cleavage of the Ti–O bond by aqueous F⁻ in the Ti(OH)2F-OTi(OH)3 cluster model of TiO2, 3 further explicit waters, etchant at 1 mol/L, a path on which the metal first binds the new group by LC-ωPBE-D3(BJ)/SMD//B3LYP-D4 (remark: this method missed its lab check; the change with temperature is unreliable; the metal has fewer neighbors than in many solids, so may react far more easily than its film; the metal may hold too few waters; ωB97M-V's barriers on metals are below measured ones; forms with a further bridge, which can be much lower, were left out) → log10 of the pseudo-first-order Eyring rate constant per bond in s⁻¹ at 80 °C and 1 mol/L etchant 6.3
the aqueous cleavage of the Ge-O bond of Ge(GeH3)3-OH (a cluster model of germanium) by F⁻, 3 further explicit waters, etchant at 1 mol/L, associative path by LC-ωPBE-D3(BJ)/SMD//B3LYP-D4 (remark: this method missed its lab check; the change with temperature is unreliable) → log10 of the pseudo-first-order Eyring rate constant per bond in s⁻¹ at 80 °C and 1 mol/L etchant -0.6
Cl2-induced oxidation in water of the Ga–P linkage in a Ga(OH)2(H2O)–PH2 cluster representing GaP, 3 further explicit waters, etchant at 1 mol/L, multistep oxidation by LC-ωPBE-D3(BJ)/SMD//B3LYP-D4 (remark: this method missed its lab check; the change with temperature is unreliable; rough, as its top isn't a saddle; the metal has fewer neighbors than in many solids, so may react far more easily than its film; the metal may hold too few waters; ωB97M-V's barriers on metals are below measured ones) → log10 of the pseudo-first-order Eyring rate constant per bond in s⁻¹ at 80 °C and 1 mol/L etchant 10.5
aqueous Si-Ge scission with HF2⁻ as the etching species (SiH2(OH)-Ge(SiH3)3 cluster for SiGe), 3 further explicit waters, etchant at 1 mol/L, associative path by ωB97M-V/C-PCM//B3LYP-D4 (remark: this method missed its lab check; the change with temperature is unreliable; rough, as its top isn't a saddle; ωB97M-V's barriers for Ge and SiGe are far above those from measured etch rates) → log10 of the pseudo-first-order Eyring rate constant per bond in s⁻¹ at 80 °C and 1 mol/L etchant 0.8
Si-Ge bond oxidation in SiGe (modeled as a SiH(GeH3)(SiH3)-GeH3 cluster) by peracetic acid (PAA) in aqueous solution, 3 further explicit waters, etchant at 1 mol/L, one-step oxidation by PBE0-D3(BJ)/SMD//B3LYP-D4 (remark: this method missed its lab check; the change with temperature is unreliable; ωB97M-V's barriers for Ge and SiGe are far above those from measured etch rates) → log10 of the pseudo-first-order Eyring rate constant per bond in s⁻¹ at 80 °C and 1 mol/L etchant -4.6
reaction Si(OH)F2-OSiH3 + HF + H3PO4 (aq, Si-O cleavage, SiO2 cluster model), 3 further explicit waters, etchant at 1 mol/L, its parts already together, associative path by LC-ωPBE-D3(BJ)/SMD//B3LYP-D4 (remark: this method missed its lab check; the change with temperature is unreliable) → decadic logarithm of the Eyring–Polanyi rate per bond in s⁻¹ at 80 °C with the pre-formed etchant complex at 1 mol dm⁻³ 4.4, decadic logarithm of the Eyring–Polanyi rate per bond in s⁻¹ at 160 °C with the pre-formed etchant complex at 1 mol dm⁻³ 4.0
HCl-induced Hf–N bond rupture in the oxidized hafnium nitride surface model Hf(OH)3-NH2 under aqueous conditions, 3 further explicit waters, etchant at 1 mol/L, its parts already together, a path on which the metal first binds the new group by r²SCAN-D4/SMD//B3LYP-D4 (remark: this method missed its lab check; the change with temperature is unreliable; the metal has fewer neighbors than in many solids, so may react far more easily than its film; the metal may hold too few waters; ωB97M-V's barriers on metals are below measured ones) → decadic logarithm of the Eyring–Polanyi rate per bond in s⁻¹ at 80 °C with the pre-formed etchant complex at 1 mol dm⁻³ 3.9
aqueous-phase hydrolysis of the Si-O linkage by H3O⁺ in the Si(CH3)(OH)2-OSiH3 cluster representing a low-κ organosilicate dielectric, 3 further explicit waters, etchant at 1 mol/L, associative path by PBE0-D3(BJ)/SMD//B3LYP-D4 (remark: this method missed its lab check; the change with temperature is unreliable; probably too high, as the hydronium must stay beside the bond) → log10 of the pseudo-first-order Eyring rate constant per bond in s⁻¹ at 80 °C and 1 mol/L etchant -1.7, log10 of the pseudo-first-order Eyring rate constant per bond in s⁻¹ at 160 °C and 1 mol/L etchant -0.8
the aqueous cleavage of the Zn-O bond of Zn(OH)(H2O)2-OGa(OH)2(H2O) (a cluster model of an oxide of In, Ga, Zn or Sn, such as IGZO or ITO) by HCl, 3 further explicit waters, etchant at 1 mol/L, its parts already together, a path on which the metal first binds the new group by ωB97M-V/C-PCM//B3LYP-D4 (remark: this method missed its lab check; the change with temperature is unreliable; the metal has fewer neighbors than in many solids, so may react far more easily than its film; the metal may hold too few waters; ωB97M-V's barriers on metals are below measured ones; forms with a further bridge, which can be much lower, were left out) → decadic logarithm of the Eyring–Polanyi rate per bond in s⁻¹ at 80 °C with the pre-formed etchant complex at 1 mol dm⁻³ 9.7
aqueous Si(OH)2F-F + H2O reaction (Si–F cleavage assisted by HF), 3 further explicit waters, etchant at 1 mol/L, associative path by DLPNO-CCSD(T)/CBS//B3LYP-D4 plus ωB97M-V/SMD solvation (remark: this method missed its lab check; the change with temperature is unreliable) → log10 of the pseudo-first-order Eyring rate constant per bond in s⁻¹ at 80 °C and 1 mol/L etchant 0.8
the aqueous oxidation of the Ge-Si bond of Ge(SiH3)(OH)2-SiH3 (a cluster model of SiGe) by H2O2, 3 further explicit waters, etchant at 1 mol/L, multistep oxidation by PBE0-D3(BJ)/SMD//B3LYP-D4 (remark: this method missed its lab check; the change with temperature is unreliable; ωB97M-V's barriers for Ge and SiGe are far above those from measured etch rates) → log10 of the pseudo-first-order Eyring rate constant per bond in s⁻¹ at 80 °C and 1 mol/L etchant -0.6
H3PO4-mediated Ge–Te bond scission in the GeTe model cluster GeH2(OH)-TeGeH3 in water, 3 further explicit waters, etchant at 1 mol/L, direct path with no adduct by LC-ωPBE-D3(BJ)/SMD//B3LYP-D4 (remark: this method missed its lab check; the change with temperature is unreliable; the vibrations don't confirm a saddle) → log10 of the pseudo-first-order Eyring rate constant per bond in s⁻¹ at 80 °C and 1 mol/L etchant 0.1, log10 of the pseudo-first-order Eyring rate constant per bond in s⁻¹ at 160 °C and 1 mol/L etchant 0.3
aqueous cleavage of the P-O bond of [PH(O)(OH)-OPH(O)2]⁻ by water, 3 further explicit waters, in pure water, direct path with no adduct by r²SCAN-D4/SMD//B3LYP-D4 (remark: this method missed its lab check; the change with temperature is unreliable) → log10 k (Eyring, per bond, k in s⁻¹, 80 °C, pure water) -1.7, log10 k (Eyring, per bond, k in s⁻¹, 160 °C, pure water) 0.6
bond-breaking attack by two HF on the Si–C bond of the low-k SiOCH model cluster Si(OSiH3)3–CH3 in water, 3 further explicit waters, etchant at 1 mol/L, its parts already together, associative path by ωB97M-V/C-PCM//B3LYP-D4 (remark: this method missed its lab check; the change with temperature is unreliable) → decadic logarithm of the Eyring–Polanyi rate per bond in s⁻¹ at 80 °C with the pre-formed etchant complex at 1 mol dm⁻³ -17.1
water-induced splitting of the Si–N linkage of SiH(OH)2-NHSiH3 (a molecular model of silicon nitride) in aqueous media, 3 further explicit waters, in pure water, direct path with no adduct by DLPNO-CCSD(T)/CBS//B3LYP-D4 plus ωB97M-V/SMD solvation (remark: this method missed its lab check; the change with temperature is unreliable; ωB97M-V's Si-N barriers are far below those from measured etch rates) → log10 k (Eyring, per bond, k in s⁻¹, 80 °C, pure water) -1.9, log10 k (Eyring, per bond, k in s⁻¹, 160 °C, pure water) -0.6
aqueous cleavage of the Hf-O bond of Hf(OH)3-OZr(OH)3 (a cluster model of doped or mixed HfO2) by HF2⁻, 3 further explicit waters, etchant at 1 mol/L, a path on which the metal first binds the new group by r²SCAN-D4/SMD//B3LYP-D4 (remark: this method missed its lab check; the change with temperature is unreliable; the metal has fewer neighbors than in many solids, so may react far more easily than its film; the metal may hold too few waters; ωB97M-V's barriers on metals are below measured ones; forms with a further bridge, which can be much lower, were left out) → log10 of the pseudo-first-order Eyring rate constant per bond in s⁻¹ at 80 °C and 1 mol/L etchant 4.5
aqueous cleavage of the Si-C bond of Si(OH)3-CH2NH2 (a cluster model of a low-k film, as made or after a plasma) by HF2⁻, 3 further explicit waters, etchant at 1 mol/L, associative path by r²SCAN-D4/SMD//B3LYP-D4 (remark: this method missed its lab check; the change with temperature is unreliable; B3LYP-D4 and ωB97M-V disagree, so the saddle may be misplaced) → log10 of the pseudo-first-order Eyring rate constant per bond in s⁻¹ at 80 °C and 1 mol/L etchant -3.3
the aqueous cleavage of the Si-H bond of Si(OH)2F-H by HF2⁻, 3 further explicit waters, etchant at 1 mol/L, associative path by ωB97M-V/C-PCM//B3LYP-D4 (remark: this method missed its lab check; the change with temperature is unreliable) → log10 of the pseudo-first-order Eyring rate constant per bond in s⁻¹ at 80 °C and 1 mol/L etchant 3.1
attack by OH⁻(aq) on the SiON model cluster Si(OSiH3)(NH2)2-NHSiH3 with rupture of the Si–N bond, 3 further explicit waters, etchant at 1 mol/L, associative path by LC-ωPBE-D3(BJ)/SMD//B3LYP-D4 (remark: this method missed its lab check; the change with temperature is unreliable; ωB97M-V's Si-N barriers are far below those from measured etch rates) → log10 of the pseudo-first-order Eyring rate constant per bond in s⁻¹ at 80 °C and 1 mol/L etchant 2.1
the aqueous cleavage of the Si-O bond of Si(OH)3-OSi(OH)3 (a cluster model of SiO2) by HF with acetic acid, 3 further explicit waters, etchant at 1 mol/L, its parts already together, associative path by PBE0-D3(BJ)/SMD//B3LYP-D4 (remark: this method missed its lab check; the change with temperature is unreliable) → decadic logarithm of the Eyring–Polanyi rate per bond in s⁻¹ at 80 °C with the pre-formed etchant complex at 1 mol dm⁻³ 3.7
the aqueous cleavage of the Si-Si bond of Si(OH)3-SiH3 (a cluster model of silicon) by HO2⁻ (keeping its O-O bond), 3 further explicit waters, etchant at 1 mol/L, associative path by ωB97M-V/C-PCM//B3LYP-D4 (remark: this method missed its lab check; the change with temperature is unreliable) → log10 of the pseudo-first-order Eyring rate constant per bond in s⁻¹ at 80 °C and 1 mol/L etchant 7.6
Si–N bond cleavage in SiH(NH2)2-NHSiH3 (H-rich nitride or polysilazane model cluster) via acidic hydrolysis with aqueous H3O⁺, 3 further explicit waters, etchant at 1 mol/L, associative path by r²SCAN-D4/SMD//B3LYP-D4 (remark: this method missed its lab check; the change with temperature is unreliable; probably overstates the barrier, as another protonated group would leave first; another path, with a much lower barrier, may be taken instead; ωB97M-V's Si-N barriers are far below those from measured etch rates) → log10 of the pseudo-first-order Eyring rate constant per bond in s⁻¹ at 80 °C and 1 mol/L etchant 5.9, log10 of the pseudo-first-order Eyring rate constant per bond in s⁻¹ at 160 °C and 1 mol/L etchant 6.8
the aqueous cleavage of the Ge-Si bond of GeH(OH)2-SiH3 (a cluster model of SiGe) by HF2⁻, 3 further explicit waters, etchant at 1 mol/L, direct path with no adduct by PBE0-D3(BJ)/SMD//B3LYP-D4 (remark: this method missed its lab check; the change with temperature is unreliable; ωB97M-V's barriers for Ge and SiGe are far above those from measured etch rates) → log10 of the pseudo-first-order Eyring rate constant per bond in s⁻¹ at 80 °C and 1 mol/L etchant -9.6
the aqueous cleavage of the Si-O bond of Si(OSiH3)2(CH3)-OSiH3 (a cluster model of a low-k organosilicate) by F⁻ with NH4⁺, 3 further explicit waters, etchant at 1 mol/L, its parts already together, associative path by ωB97M-V/C-PCM//B3LYP-D4 (remark: this method missed its lab check; the change with temperature is unreliable) → decadic logarithm of the Eyring–Polanyi rate per bond in s⁻¹ at 80 °C with the pre-formed etchant complex at 1 mol dm⁻³ -0.9
Si-N bond-breaking step in wet etching of hydrogen-rich nitride or polysilazane by water alone (cluster model SiH(NH2)2-NHSiH3), 3 further explicit waters, in pure water, associative path by r²SCAN-D4/SMD//B3LYP-D4 (remark: this method missed its lab check; the change with temperature is unreliable; ωB97M-V's Si-N barriers are far below those from measured etch rates) → log10 k (Eyring, per bond, k in s⁻¹, 80 °C, pure water) 2.3, log10 k (Eyring, per bond, k in s⁻¹, 160 °C, pure water) 2.8
the aqueous cleavage of the Si-H bond of SiF3-H by OH⁻, 3 further explicit waters, etchant at 1 mol/L, associative path by PBE0-D3(BJ)/SMD//B3LYP-D4 (remark: this method missed its lab check; the change with temperature is unreliable) → log10 of the pseudo-first-order Eyring rate constant per bond in s⁻¹ at 80 °C and 1 mol/L etchant -1.1
the aqueous cleavage of the Si-O bond of SiH3-OH by HF, 3 further explicit waters, etchant at 1 mol/L, associative path by r²SCAN-D4/SMD//B3LYP-D4 (remark: this method missed its lab check; the change with temperature is unreliable) → log10 of the pseudo-first-order Eyring rate constant per bond in s⁻¹ at 80 °C and 1 mol/L etchant 5.0
aqueous Si-O scission with H2F3⁻ as the etching species (SiF3-OSiH3 cluster for SiO2), 3 further explicit waters, etchant at 1 mol/L, associative path by r²SCAN-D4/SMD//B3LYP-D4 (remark: this method missed its lab check; the change with temperature is unreliable) → log10 of the pseudo-first-order Eyring rate constant per bond in s⁻¹ at 80 °C and 1 mol/L etchant 8.3
the aqueous cleavage of the Si-O bond of Si(NH2)(OH)2-OSiH3 (a cluster model of silicon oxynitride) by water (helped by H3PO4), 3 further explicit waters, etchant at 1 mol/L, associative path by r²SCAN-D4/SMD//B3LYP-D4 (remark: this method missed its lab check; the change with temperature is unreliable; probably overstates the barrier, as another protonated group would leave first) → log10 of the pseudo-first-order Eyring rate constant per bond in s⁻¹ at 80 °C and 1 mol/L etchant 4.1, log10 of the pseudo-first-order Eyring rate constant per bond in s⁻¹ at 160 °C and 1 mol/L etchant 5.6
water-induced Si-C bond scission in the Si(OH)3-CH2SiH3 cluster model of SiC or SiCO in aqueous solution, 2 further explicit waters, in pure water, direct path with no adduct by ωB97M-V/C-PCM//B3LYP-D4 (remark: this method missed its lab check; the change with temperature is unreliable) → log10 k (Eyring, per bond, k in s⁻¹, 80 °C, pure water) -17.8, log10 k (Eyring, per bond, k in s⁻¹, 160 °C, pure water) -13.9
reaction in which HF2⁻ cleaves the B–O bond of the borosilicate glass model fragment BF2-OSi(OH)3 in an aqueous medium, 3 further explicit waters, etchant at 1 mol/L, associative path by r²SCAN-D4/SMD//B3LYP-D4 (remark: this method missed its lab check; the change with temperature is unreliable; rough, as its top isn't a saddle; a lower path may exist) → log10 of the pseudo-first-order Eyring rate constant per bond in s⁻¹ at 80 °C and 1 mol/L etchant -3.6
Si-H scission by OH⁻ (aq., Si(GeH3)(OH)2-H cluster for SiGe), 3 further explicit waters, etchant at 1 mol/L, associative path by ωB97M-V/C-PCM//B3LYP-D4 (remark: this method missed its lab check; the change with temperature is unreliable) → log10 of the pseudo-first-order Eyring rate constant per bond in s⁻¹ at 80 °C and 1 mol/L etchant 6.6